compound & system & functional & remark & result \\
\hline
bare monoclinic ZrO2(-111) & ligand transfer O* + BBr3 → O-BBr2* + Br*, which hands Br to a top Zr atom (originally bonded to 6 O), 1.33 nm² cell & r²SCAN+rVV10 & not checked against measurements & adsorption energy of the unreacted molecule (negative = exothermic) -3.13 eV \\
diamond(001)-2x1, H-covered except at the site & reaction H2O(g) → OH* + H* (dissociative adsorption) at the two atoms of one dimer (bare C and bare C), 1.01 nm² surface cell & ωB97M-V//r²SCAN+rVV10 with a CCSD(T) cluster correction & not checked against measurements & precursor-state adsorption energy before reaction (negative = bound) -0.29 eV; energy change on going from the separated reactants to the product -2.90 eV \\
six-coordinate site of α-AlF$_3$(01-12) & ligand transfer F* + Ga(CH3)3 → CH3* + GaF(CH3)2, which hands CH3 to a top Al atom (originally bonded to 6 F), 1.92 nm² surface cell & ωB97M-V//r²SCAN+rVV10 & not checked against measurements & adsorption energy of the unreacted molecule (negative = exothermic) -1.39 eV; ΔE$_{rxn}$ (separated reactants → separated products) 0.73 eV; reaction energy from the separated reactants to the adsorbed products, before desorption -1.55 eV; reaction energy of the product desorption step 2.29 eV \\
bare Ge(111)-(2×2) surface with adatoms & reaction SiH2Br2(g) → SiH2Br* + Br* (dissociative adsorption; SiH2Br goes to the Ge rest atom and Br to the Ge adatom) at an adatom and the nearest rest atom (bare Ge and bare Ge), 1.66 nm² surface cell & RPBE//r²SCAN+rVV10 & not checked against measurements & precursor-state adsorption energy before reaction (negative = bound) 0.25 eV; energy change on going from the separated reactants to the product -0.50 eV \\
(101)-oriented alpha-cristobalite SiO$_2$ with a silanol number of 4.9 OH/nm2 (all single silanols) & reaction O-Ga(NMe2)2* + NH3 → O-Ga(NH2)(NMe2)* + HNMe2 (co-reactant's ligand exchange; following O-H* + Ga(NMe2)3 → O-Ga(NMe2)2* + HNMe2; the grafted Ga is bonded to one O and one OH of the surface), 1.63 nm² supercell & HSE06-D3(BJ)//r²SCAN+rVV10 with a ωB97M-V cluster correction & not checked against measurements; includes a rearrangement of the surface & energy of adsorption of the unreacted species (exothermic taken as negative) -0.86 eV \\
H:Si(100)-2×1 with both atoms of every dimer singly terminated & reaction Si-H* + GaMe3 → Si-Me* + GaHMe2 (ligand's swap with surface hydrogen), 1.18 nm² supercell & HSE06-D3(BJ)//r²SCAN+rVV10 & not checked against measurements & energy of adsorption of the unreacted species (exothermic taken as negative) -0.55 eV; ΔE$_{rxn}$ (separated reactants → separated products) -0.11 eV; net energy change from isolated reactants to isolated products at the most favorable site examined -0.18 eV; reaction energy from isolated reactants to adsorbed products (before desorption) -0.66 eV; energy cost of releasing the product molecule from the surface into the gas phase 0.55 eV \\
β-Si3N4(0001) with 6.0 NH2 and 6.0 NH per nm² & reaction N-SiH2Cl* + N → N-SiHCl* + NH (hydrogen abstraction by a radical; following N-H* + SiH2Cl2 → N-SiH2Cl* + HCl; the grafted Si is bonded to one NH of the surface), 1.50 nm² cell & r²SCAN+rVV10 & not checked against measurements; no other adsorption site was searched & energy of adsorption of the unreacted species (exothermic taken as negative) -0.11 eV \\
fluorinated (10-10) facet of wurtzite-phase ZnO carrying 11.9 F per square nanometre & ligand transfer F* + SiH4 → H* + SiH3F, which hands H to a top Zn atom (originally bonded to 4 F and 1 O), 1.34 nm² surface cell & rev-vdW-DF2//r²SCAN+rVV10 & not checked against measurements; the surface is metastable, as it has a lower form & adsorption energy of the unreacted molecule (negative = exothermic) -0.23 eV; ΔE$_{rxn}$ (separated reactants → separated products) 0.16 eV; reaction energy from the separated reactants to the adsorbed products, before desorption -0.34 eV; reaction energy of the product desorption step 0.49 eV; reaction energy from the separated reactants to the separated products, in the surface's lowest form found -0.18 eV \\
hydroxylated α-Al2O3(0001), with 15.3 bridging OH per nm² & reaction W(CO)6 → W(CO)5* + CO (neutral ligand's displacement), 1.37 nm² cell & ωB97M-V//r²SCAN+rVV10 & not checked against measurements & precursor-state adsorption energy before reaction (negative = bound) -0.48 eV; ΔE$_{rxn}$ from the separated reactants to the separated products 0.47 eV; reaction energy for the lowest-energy site found, between separated reactants and separated products 0.22 eV; reaction energy from separated reactants to adsorbed products, before desorption 0.27 eV; E$_{des}$ (product) 0.20 eV \\
clean W(110) & reaction GaMe3 → GaMe2* + Me* (dissociative adsorption), 1.13 nm² surface cell & RPBE//r²SCAN+rVV10 & not checked against measurements & precursor-state adsorption energy before reaction (negative = bound) -0.36 eV; energy change on going from the separated reactants to the product -1.23 eV; energy change from the separated reactants to the product, at the best site located -1.38 eV \\
clean InAs(001)-(2×4)β2 & reaction CCl4(g) → CCl3* + Cl* (dissociative adsorption; CCl3 goes to the As atom and Cl to the In atom) at a threefold atom at the trench's edge and the dimer atom that it bears (bare In and bare As), 2.96 nm² surface cell & rev-vdW-DF2//r²SCAN+rVV10 & not checked against measurements & precursor-state adsorption energy before reaction (negative = bound) -0.44 eV; energy change on going from the separated reactants to the product -1.89 eV \\
β-ZrF$_4$(-111) surface & ligand transfer F* + AlCl2(CH3) → Cl* + AlFCl(CH3), which hands Cl to a top Zr atom (originally bonded to 6 F), 1.80 nm² surface cell & r²SCAN+rVV10 & not checked against measurements & adsorption energy of the unreacted molecule (negative = exothermic) -1.70 eV; ΔE$_{rxn}$ (separated reactants → separated products) 0.03 eV; reaction energy from the separated reactants to the adsorbed products, before desorption -1.43 eV; reaction energy of the product desorption step 1.46 eV \\